First-principles data

Compound	System	Method	Remark	Segregation energy from the same defect in bulk MgO (negative if bound) [eV]
diffusion of the O vacancy along the Σ5 (310)[001] symmetric tilt grain boundary in rock-salt MgO	charge 0	HSE06 hybrid DFT	the same calculation in r2SCAN missed its lab check; not relaxed in its magnetic state	-0.60